First-principles data

We ran DFT (LDA) on substitutional lead on the silver site (Pb_{Ag}) in rock-salt silver monochloride [#225] (sublattice concentration 1/16) and found that its lattice parameter along the a axis is 5.413 Å, its average bond length at the dopant site (6 nearest neighbors) is 2.822 Å and its relative change in volume per atom is 3.361 %. We ran PBE+D3(BJ) on a 2D sheet of trigonal InGaSSe [#156] (4-layer stack) (remark: doubtful) and found that its ionization energy is 4.96 eV. When a 2D sheet of monoclinic Zr₂Se₃Te [#8] (2-layer stack) is calculated with DFT (r2SCAN), the WF is 5.07 eV. We ran DFT-PBE on the tetragonal TiNbO₄(100) surface [#119] (film thickness 3.9 Å) and found that its density of states N(E) averaged over approximately EF ± 0.2 eV is 0.435 states/eV per atom. When Ta2B [I4/mcm] is calculated with DFT-PBEsol, the density of states N(E) averaged over approximately EF ± 0.4 eV is 0.450 states/eV per atom. When cubic MgAg₂Al [#225] is calculated with DFT-PBEsol, the density of states N(E) averaged over approximately EF ± 0.4 eV is 0.238 states/eV per atom. We ran DFT-PBE on monoclinic Ga₆NP₂As₃ [#8] (remark: doubtful: it includes the strain energy of another functional's geometry) and found that its formation enthalpy is -0.25 eV/atom. We ran DFT (LDA) on substitutional arsenic on the lead site (As_{Pb}) in monoclinic Sn₂PbSi [#11] (sublattice concentration 1/8) (remark: doubtful: it includes the strain energy of another functional's geometry) and found that its substitution energy is -0.14 eV. We ran DFT-PBEsol on substitutional aluminum on the germanium site (Al_{Ge}) (site 5 of 9) in trigonal Ge₃Si [#156] (sublattice concentration 1/27) and found that its lattice parameter along the a axis is 3.956 Å, its unit cell dimension c is 19.66 Å, its average bond length at the dopant site (4 nearest neighbors) is 2.448 Å and its relative change in volume per atom is 0.258 %. When a neutral tantalum vacancy (V_{Ta}) (site 2 of 3) in triclinic HfTaCN [#1] (24-atom supercell, elemental reference states) is calculated with MACE-MPA-0 (machine-learned potential), the E_form is 4.19 eV. We ran DFT-PBE on the tetragonal Ni₃Zn₂Ga(110) surface [#123] (film thickness 5.9 Å) and found that its WF is 4.60 eV. We ran DFT (LDA) on the beta-trigermanium tetranitride(0001) surface [#176] (film thickness 6.2 Å) and found that its ionization energy is 6.54 eV. When tetragonal CaCoNiAs₂ [#119] is calculated with WC, the density of states N(E) averaged over approximately EF ± 0.2 eV is 0.794 states/eV per atom, the spin polarisation in the vicinity of the Fermi level is -32.97 % and the highest spin magnetic moment among all atomic sites is 0.612 μ_B. We ran DFT-PBE on the half-Heusler yttrium platinum bismuth(110) surface (film thickness 4.8 Å) and found that its ionization energy is 3.46 eV. We ran DFT-PBEsol on the orthorhombic chromium monoboride(001) surface (film thickness 5.8 Å) (remark: doubtful) and found that its density of states N(E) averaged over approximately EF ± 0.2 eV is 0.925 states/eV per atom. When As substituting for S (site 1 of 6) in HgZnS2 [P3m1] (1 in 18) is calculated with r2SCAN+rVV10, the substitution energy is 1.84 eV. We ran AM05 on monoclinic Sn₄Ge₁₀SiC [#6] (remark: doubtful: the cell and its end members may not have kept one structure) and found that its ΔE_mix vs. Pm Sn₂Ge₅Si and Pm Sn₂Ge₅C is -54.74 meV per atom. When a sheet of CuSnO2 [P4mm] (1 layer) is calculated with PBE+D3(BJ), the WF is 5.08 eV. When the trigonal WMoN₂(11-20) surface [#156] (film thickness 7.3 Å) is calculated with DFT-PBEsol, the WF is 4.24 eV. We ran PET-OMAD-S (machine-learned potential) on a neutral mercury vacancy (V_{Hg}) in trigonal ZnHgSTe [#156] (36-atom supercell, elemental reference states) and found that its E_form is 1.81 eV. When Na3LiCl4 [Pm-3m] is calculated with DFT (r2SCAN) (remark: doubtful: the cell and its end members may not have kept one structure), the ΔE_mix vs. Fm-3m NaCl and Fm-3m LiCl is 23.23 meV per atom. We ran r2SCAN+rVV10 on a neutral indium-on-phosphorus antisite defect (In_{P}) (site 2 of 2) in monoclinic In₃Ga₃P₂Sb₄ [#3] (24-atom supercell, elemental reference states) (remark: doubtful: it includes the strain energy of another functional's geometry) and found that its E_form is 1.01 eV. We ran DFT-PBEsol on the (001) surface of galena (lead monosulfide) (film thickness 11.8 Å) and found that its surface energy σ is 0.22 J m-2. We ran DFT-PBEsol on MgAs2O6 [C2/m] and found that its formation enthalpy is -1.53 eV/atom.